Computed values

We ran r2SCAN+rVV10 on the band of the Si-O stretch of OH bonded to Si (mixed with the motion of the slab's own bonds; the higher in wavenumber of 2 such; 2 modes per cell) at the reacting site after the step O-Hf(C5H5)(OH)2* + H2O → O-Hf(OH)3* + CpH (earlier: HfCp(NMe2)3 binds at O-H and loses NMe2 as HNMe2, then H2O replaces the grafted group's NMe2 with OH, releasing HNMe2 (twice)) on SiO2(101) (α-cristobalite, 4.9 single silanols/nm²) (simulation cell of 1.6 nm²) (remark: such values missed their lab check in r2SCAN+rVV10; the product may have lower forms) and found that its harmonic vibrational frequency (intensity-weighted average) is 967 cm-1 and its harmonic wavenumber after deuteration (H → D) is 951 cm-1.